Q: What does r²SCAN+SOC give for BiPb₂Pd₈ (space group C2/m, #12)?
A: The density of states within about 0.4 eV of the Fermi level is 0.480 states/eV per atom.

Q: What does DFT (r2SCAN) give for Al₄GaFe₇ (space group P3̄m1, #164)?
A: The density of states within about 0.4 eV of the Fermi level is 0.558 states/eV per atom, the spin polarisation near the Fermi level is -43.23 % and the largest spin moment on one atom is 2.663 μB.

Q: What does DFT (PBEsol) give for Cr2TaWN4 (space group P3m1)?
A: The density of states within about 0.4 eV of the Fermi level is 0.544 states/eV per atom.

Task: estimate the DFT (r2SCAN) result for PbSi5 (space group Fmm2) (-3% uniaxial strain along [100]).
Answer: density of states within about 0.4 eV of the Fermi level 0.139 states/eV per atom, energy relative to the unstrained cell 8.639 meV/atom and uniaxial stress, positive in tension -3.572 GPa

Task: estimate the OFR2 result for Zr3Ti3C2N4 (space group Pmm2) (+2.4% uniaxial strain along [010]).
Answer: density of states within about 0.4 eV of the Fermi level 0.352 states/eV per atom

Task: estimate the HSE03 result for NiIr₇Ge₄ (space group C2/m, #12).
Answer: density of states within about 0.4 eV of the Fermi level 0.433 states/eV per atom

Q: What does DFT (r2SCAN) give for Ti₄ZrSe₁₀ (space group P3̄m1, #164)?
A: The density of states within about 0.4 eV of the Fermi level is 0.283 states/eV per atom.

Q: What does optPBE-vdW give for Co2Cu2In2BiSb (space group P1)?
A: The density of states within about 0.4 eV of the Fermi level is 0.611 states/eV per atom.

Task: estimate the hybrid DFT (HSE06) result for Au₃AlSbBi (space group P2₁/m, #11).
Answer: density of states within about 0.4 eV of the Fermi level 0.284 states/eV per atom

Q: What does r²SCAN+rVV10 give for In₂Sb₄N₃P₃ (space group P3m1, #156)?
A: The density of states within about 0.4 eV of the Fermi level is 0.349 states/eV per atom.

Q: What does LDA (VWN) give for NbS₂ (niobium disulfide) (space group P6₃/mmc, #194)?
A: The density of states within about 0.4 eV of the Fermi level is 0.600 states/eV per atom.

Task: estimate the optPBE-vdW result for NiTi (space group P-3) (+3.38% shear strain between [0001] and [1-100]).
Answer: density of states within about 0.4 eV of the Fermi level 1.222 states/eV per atom